Computed values

compound; case; theory; remark; binding energy (positive if bound) relative to interstitial H 5.8 Å into the amorphous HfO2 (Fermi level at the VBM of amorphous HfO2) [eV]
an O vacancy with added H near the interface of amorphous HfO2 on amorphous Al2O3; 0.1 Å into the amorphous Al2O3 from interface 1; HSE06; "one site in one model; the defect moves or rebonds away from this site; a lower structure may be missing; the passivant doesn't stay bonded at the defect; not checked against measurements"; -0.40